First-principles data

Task: estimate the PBE0-D3(BJ)//ωB97X-D3(BJ) result for CoH(PF3)3 + NH3 → CoH2(NH2)(PF3)3 (gas phase, oxidative addition) (remark: the same calculation in ωB97M-V missed its lab check on activation energies; a lower saddle may exist).
Answer: activation enthalpy at 298 K (from separated reactants, quintet path) 305.7 kJ/mol

Task: estimate the r2SCAN+rVV10 result for the reaction BCl3 → BCl2* + Cl* (dissociative adsorption) on bare HfO2(-111) in the monoclinic phase (1.31 nm² cell) (remark: not checked against measurements).
Answer: E_ads before reaction (negative = bound) -2.96 eV, reaction energy ΔE (separated reactants → product) -2.88 eV and ΔE from the isolated reactants to the product at the lowest-energy site found -2.95 eV

Task: estimate the ωB97X-V result for the product complex (PC) for the silylation ReCl5(g) + Si2H6(g) → Re(SiH3)Cl4(g) + SiH3Cl(g) (triplet).
Answer: Re–H distance for the extra bond between the two reactants 1.74 Å, bond order (Mayer) of the additional Re···H bonding interaction between the reactants 0.54, Cl–Si distance for the extra bond between the two reactants 2.47 Å, bond order (Mayer) of the additional Cl···Si bonding interaction between the reactants 0.45, Hirshfeld group charge Q of the atoms originating from the first reactant -0.38 e and spin density summed over the first reactant's atoms 2.00

Q: What does DFT (r2SCAN) give for an O atom (neighbours Ga at 1.83 Å (which has 4 O), In at 2.04 Å (5 O), In at 2.12 Å (5 O); 2.56 Å from the defect) at interstitial H (charge -1; as H on metal; nearest metals Ga at 1.7 Å, In at 1.9 Å, Ga at 3.1 Å, Ga at 3.2 Å and In at 3.2 Å) in amorphous In-Ga oxide (In:Ga = 1:2) (remark: not checked against measurements; a learned potential made the glass; usually not the lowest form at this charge; includes a lasting rearrangement of the glass; without the cell's charged background, about 0.2 eV higher per unit of positive charge; with the core hole its sign may differ)?
A: The initial-state O 1s binding energy relative to the average for oxygen in the defect-free film is -0.05 eV and the defect-induced initial-state shift in the O 1s binding energy of the same atom is -0.42 eV.